DFT results

1. amorphous InGaZnO4 of low density (5.24 g/cm³), O atom (bonded to 1 In, 1 Ga and 1 Zn; to 2 In, 1 Ga and 1 Zn without the defect; 2.65 Å from the defect) at interstitial H (charge +1; as a hydroxyl; nearest metals Zn at 2.5 Å, Zn at 2.6 Å, Zn at 2.6 Å, In at 2.7 Å and In at 3.2 Å): r²SCAN (remark: such values missed their lab check; a learned potential made the glass; includes a lasting rearrangement of the glass) ¹⁷O QCC (C_Q) 4.79 MHz, η (EFG) 0.38